Calculated properties

1. LiCrS2 in #164, on the lattice of LiTiS2: PBEsol average nearest-neighbour interatomic distance 2.433 Å, average distance from the Cr site to its 6 nearest neighbors 2.375 Å
2. La2O2Se (lanthanum oxyselenide) in #164, -3% biaxial strain in the (0001) plane, other dimensions held: PBE average nearest-neighbour interatomic distance 2.522 Å, minimum distance from La to its nearest neighbors 2.383 Å, longest La bond length in the first coordination shell 2.435 Å
3. TaV4WC6 in #174, +1.6% biaxial strain in the (0001) plane, other dimensions held: r2SCAN average nearest-neighbour interatomic distance 2.161 Å, minimum distance from W to its nearest neighbors 2.157 Å, longest W bond length in the first coordination shell 2.157 Å
4. Na2AuAlCl6 in #123, on the lattice of Na2TlAlCl6: PBEsol average nearest-neighbour interatomic distance 2.661 Å, average distance from the Au site to its 6 nearest neighbors 2.784 Å
5. Co3PtGeSi3 in #6, on the lattice of Co3NiGeSi3: PBEsol average nearest-neighbour interatomic distance 2.251 Å, average distance from the Pt site to its 10 nearest neighbors 2.538 Å
6. ordered In0.5Al0.5Bi in #47, +3.6% shear strain between [001] and [100]: PBE average nearest-neighbour interatomic distance 3.086 Å, minimum distance from In to its nearest neighbors 3.086 Å, longest In bond length in the first coordination shell 3.389 Å
7. GeSi5C6 in P3m1, on the lattice of SnSi5C6: PBEsol average nearest-neighbour interatomic distance 1.929 Å, average distance from the Ge site to its 4 nearest neighbors 1.980 Å
8. Mg4Zn3O7 in Cm, +3% uniaxial strain along [001], other dimensions held: PBEsol average nearest-neighbour interatomic distance 2.125 Å, minimum distance from Mg to its nearest neighbors 2.114 Å, longest Mg bond length in the first coordination shell 2.141 Å
9. ordered Ba2ZnAs0.5P0.5Bi in #8, +3% biaxial strain in the (001) plane, other dimensions held: PBE average nearest-neighbour interatomic distance 2.958 Å, minimum distance from Bi to its nearest neighbors 2.952 Å, longest Bi bond length in the first coordination shell 2.955 Å
10. SnSi11 in #25, on the lattice of GeSi11: PBE average nearest-neighbour interatomic distance 2.357 Å, average distance from the Sn site to its 4 nearest neighbors 2.537 Å
11. CaSi2 in P6/mmm, on the lattice of BaSi2: PBEsol average nearest-neighbour interatomic distance 2.728 Å, average distance from the Ca site to its 12 nearest neighbors 3.449 Å
12. ordered In0.5Ga0.5As in #115, on the lattice of InGaSb2: PBEsol average nearest-neighbour interatomic distance 2.706 Å, average distance from the As site to its 4 nearest neighbors 2.736 Å
13. BeAl2O4 in Pnma, +2.25% shear strain between [001] and [100]: PBE average nearest-neighbour interatomic distance 1.704 Å, minimum distance from O to its nearest neighbors 1.577 Å, longest O bond length in the first coordination shell 1.915 Å
14. ordered GeS0.5Se0.5, two-dimensional crystal, +4% uniaxial strain along a shortest lattice vector, other dimensions held: PBEsol average nearest-neighbour interatomic distance 2.431 Å, thickness between the outermost atoms 2.474 Å, minimum distance from Se to its nearest neighbors 2.502 Å, longest Se bond length in the first coordination shell 2.682 Å
15. GaCoO3 in #221, on the lattice of InCoO3: PBEsol average nearest-neighbour interatomic distance 2.004 Å, average distance from the Ga site to its 12 nearest neighbors 2.617 Å
16. AlNbO4 (aluminium niobate) in #65, +2.4% biaxial strain in the (010) plane, other dimensions held: PBE average nearest-neighbour interatomic distance 1.994 Å, minimum distance from O to its nearest neighbors 1.986 Å, longest O bond length in the first coordination shell 2.017 Å
17. Al2AsSb in P3m1, on the lattice of Ga2AsSb: PBEsol average nearest-neighbour interatomic distance 2.508 Å, average distance from the Al site to its 4 nearest neighbors 2.556 Å
18. Cs2ZnSeSO6 in #166, +1% biaxial strain in the (0001) plane, other dimensions held: PBEsol average nearest-neighbour interatomic distance 1.958 Å, minimum distance from Cs to its nearest neighbors 3.104 Å, longest Cs bond length in the first coordination shell 3.779 Å
19. In3Sb2As in #156, +2.25% shear strain between [0001] and [11-20]: PBE average nearest-neighbour interatomic distance 2.770 Å, minimum distance from As to its nearest neighbors 2.680 Å, longest As bond length in the first coordination shell 2.772 Å
20. ordered Ge0.5SiSn0.5C in #44, +1% uniaxial strain along [010], other dimensions held: PBEsol average nearest-neighbour interatomic distance 2.050 Å, minimum distance from Ge to its nearest neighbors 2.472 Å, longest Ge bond length in the first coordination shell 2.472 Å
21. IrCoNi2Si4 in Pm, on the lattice of IrPtNi2Si4: PBEsol average nearest-neighbour interatomic distance 2.331 Å, average distance from the Co site to its 10 nearest neighbors 2.550 Å
22. YSc2InN4 in #99, -2.25% biaxial strain in the (001) plane, other dimensions held: PBEsol average nearest-neighbour interatomic distance 2.200 Å, minimum distance from Y to its nearest neighbors 2.266 Å, longest Y bond length in the first coordination shell 2.433 Å
23. CdPbO2, two-dimensional crystal, +1% biaxial strain in its plane: PBEsol average nearest-neighbour interatomic distance 2.229 Å, thickness between the outermost atoms 1.629 Å, minimum distance from Pb to its nearest neighbors 2.363 Å, longest Pb bond length in the first coordination shell 2.363 Å
24. Cs2AgInBr6 (cesium silver indium bromide) in #225, on the lattice of Cs2AgInCl6: PBEsol average nearest-neighbour interatomic distance 2.807 Å, average distance from the Br site to its 2 nearest neighbors 2.595 Å
25. beta-gallium(II) sulfide, on the lattice of GaSe: rev-vdW-DF2 average nearest-neighbour interatomic distance 2.411 Å, average distance from the S site to its 3 nearest neighbors 2.411 Å
26. ordered Hg0.25Cd0.75S0.5Se0.5 in #156, on the lattice of HgZn3S2Se2: PBEsol average nearest-neighbour interatomic distance 2.423 Å, average distance from the Cd site to its 4 nearest neighbors 2.448 Å
27. LiLaP2O7 in #119, on the lattice of LiLaSb2O7: LDA average nearest-neighbour interatomic distance 1.887 Å, average distance from the P site to its 6 nearest neighbors 1.893 Å
28. TiAl (titanium aluminide) in #123, on the lattice of MnAl: PBEsol average nearest-neighbour interatomic distance 2.582 Å, average distance from the Ti site to its 12 nearest neighbors 2.634 Å
29. Mg2Pb3S4Se in Imm2, +2.25% shear strain between [001] and [100]: PBEsol average nearest-neighbour interatomic distance 2.707 Å, minimum distance from S to its nearest neighbors 2.548 Å, longest S bond length in the first coordination shell 3.019 Å
30. Pb3ZrSn2O9 in #123, on the lattice of Pb3ZrTi2O9: r2SCAN average nearest-neighbour interatomic distance 2.165 Å, average distance from the Sn site to its 6 nearest neighbors 2.004 Å
31. AgMgSb in P4/nmm, on the lattice of KMgSb: PBE average nearest-neighbour interatomic distance 2.896 Å, average distance from the Ag site to its 9 nearest neighbors 3.153 Å
32. Li2Be2CSe in #99, on the lattice of Li2Be2CTe: PBE+D3(BJ) average nearest-neighbour interatomic distance 2.165 Å, average distance from the Se site to its 13 nearest neighbors 2.792 Å